Computed values

Formula, Functional, Remark, Thermochemical threshold energy at 0 K [eV]
gas-phase ion-pair formation e⁻ + Sb(NMe2) → Sb⁻ + NMe2⁺ + e⁻, B2GP-PLYP-D3(BJ)//ωB97X-D3(BJ), "not checked against measurements; a ground state's spin is unsure; the ion is taken intact, though it has a lower isomer", 9.75